DFT results

Ag3Bi2KRb2 (space group R-3m, #166) by r2SCAN+rVV10 -> mean electron effective mass 0.30 electron masses
Ta3TeI3Br4 (space group P3m1) by r2SCAN+rVV10 -> mean electron effective mass 1.90 electron masses